Computed values

Compound; Symmetry; Theory; Result
Rb2K3TlBr6; C2/m, No. 12; r2SCAN+rVV10; "4p-projected electron count per Rb site in the occupied bands 6.0; VBM-referenced center of mass of the occupied Rb 4p partial DOS -9.35 eV; 3p-projected electron count per K site in the occupied bands 6.0; VBM-referenced center of mass of the occupied K 3p partial DOS -12.06 eV; 6s-projected electron count per Tl site in the occupied bands 1.9; VBM-referenced center of mass of the occupied Tl 6s partial DOS -3.27 eV"
RbTlHgTe2; P2/c, No. 13; r2SCAN+rVV10; "4p-projected electron count per Rb site in the occupied bands 6.0; VBM-referenced center of mass of the occupied Rb 4p partial DOS -11.56 eV; 6s-projected electron count per Tl site in the occupied bands 1.9; VBM-referenced center of mass of the occupied Tl 6s partial DOS -5.11 eV; 6p-projected electron count per Tl site in the occupied bands 1.4; 5d-projected electron count per Hg site in the occupied bands 9.9"
Nb4FeP; P4/mcc, No. 124; r2SCAN; "4d-projected electron count per Nb site in the occupied bands 4.3; DOS-weighted average of E − E_F over occupied Nb 4d states -2.14 eV; 3d-projected electron count per Fe site in the occupied bands 6.7; DOS-weighted average of E − E_F over occupied Fe 3d states -2.41 eV; 3p-projected electron count per P site in the occupied bands 3.5; DOS-weighted average of E − E_F over occupied P 3p states -5.13 eV"
Cs3Ru2As3; P21/m, No. 11; r2SCAN+rVV10; "4p-projected electron count per As site in the occupied bands 3.8; DOS-weighted average of E − E_F over occupied As 4p states -3.13 eV"
Cs2Sc2Sb2O7; P-3m1, No. 164; r2SCAN; "5p-projected electron count per Sb site in the occupied bands 1.6; VBM-referenced center of mass of the occupied Sb 5p partial DOS -2.67 eV; 2p-projected electron count per O site in the occupied bands 5.0; VBM-referenced center of mass of the occupied O 2p partial DOS -1.85 eV"
Sr3Mg2Cu4; C2/m, No. 12; r2SCAN; "3d-projected electron count per Cu site in the occupied bands 9.9; DOS-weighted average of E − E_F over occupied Cu 3d states -2.95 eV"
TiPd3In2; P4/mmm, No. 123; r2SCAN; "5p-projected electron count per In site in the occupied bands 2.2; DOS-weighted average of E − E_F over occupied In 5p states -3.70 eV"
K2TeOF4; Cmcm, No. 63; r2SCAN; "2p-projected electron count per O site in the occupied bands 5.0; VBM-referenced center of mass of the occupied O 2p partial DOS -0.72 eV; 2p-projected electron count per F site in the occupied bands 5.7; VBM-referenced center of mass of the occupied F 2p partial DOS -3.01 eV"
LiCuO2; C2/m, No. 12; r2SCAN; "3d-projected electron count per Cu site in the occupied bands 9.0; VBM-referenced center of mass of the occupied Cu 3d partial DOS -3.12 eV; 2p-projected electron count per O site in the occupied bands 5.1; VBM-referenced center of mass of the occupied O 2p partial DOS -2.89 eV"
Yb2Au3Sn2; R-3m, No. 166; r2SCAN; "5s-projected electron count per Sn site in the occupied bands 1.3; DOS-weighted average of E − E_F over occupied Sn 5s states -7.66 eV; 5p-projected electron count per Sn site in the occupied bands 2.9; DOS-weighted average of E − E_F over occupied Sn 5p states -3.05 eV"
Zr5Ga2C3; R-3m, No. 166; r2SCAN; "4d-projected electron count per Zr site in the occupied bands 2.8; 4s-projected electron count per Ga site in the occupied bands 1.3; DOS-weighted average of E − E_F over occupied Ga 4s states -5.63 eV; 4p-projected electron count per Ga site in the occupied bands 2.2; DOS-weighted average of E − E_F over occupied Ga 4p states -1.74 eV; 2p-projected electron count per C site in the occupied bands 3.3"
YHfPt4Ga2; P-6m2; r2SCAN; "4s-projected electron count per Ga site in the occupied bands 1.2; DOS-weighted average of E − E_F over occupied Ga 4s states -7.22 eV; 4p-projected electron count per Ga site in the occupied bands 2.3; DOS-weighted average of E − E_F over occupied Ga 4p states -3.68 eV"
NaCuHfSe2S; Cmcm, No. 63; r2SCAN; "3d-projected electron count per Cu site in the occupied bands 9.7; VBM-referenced center of mass of the occupied Cu 3d partial DOS -2.54 eV; 5d-projected electron count per Hf site in the occupied bands 2.7; 4p-projected electron count per Se site in the occupied bands 4.8; VBM-referenced center of mass of the occupied Se 4p partial DOS -3.13 eV; 3p-projected electron count per S site in the occupied bands 4.9"
WMo2Te2Se2S2; P3m1; r2SCAN+rVV10; "5d-projected electron count per W site in the occupied bands 4.8; VBM-referenced center of mass of the occupied W 5d partial DOS -4.33 eV; 4d-projected electron count per Mo site in the occupied bands 5.4; VBM-referenced center of mass of the occupied Mo 4d partial DOS -2.93 eV; 5s-projected electron count per Te site in the occupied bands 1.8; VBM-referenced center of mass of the occupied Te 5s partial DOS -11.50 eV"
Pb2(SO4)F2; C2/c; r2SCAN; "2p-projected electron count per O site in the occupied bands 4.9; VBM-referenced center of mass of the occupied O 2p partial DOS -3.36 eV; 2p-projected electron count per F site in the occupied bands 5.6; VBM-referenced center of mass of the occupied F 2p partial DOS -3.50 eV"
Pd9Pt2Ag; P4/mmm; r2SCAN; "4d-projected electron count per Pd site in the occupied bands 9.3; DOS-weighted average of E − E_F over occupied Pd 4d states -2.54 eV; 5d-projected electron count per Pt site in the occupied bands 9.0; DOS-weighted average of E − E_F over occupied Pt 5d states -2.93 eV; 4d-projected electron count per Ag site in the occupied bands 9.8; DOS-weighted average of E − E_F over occupied Ag 4d states -4.20 eV"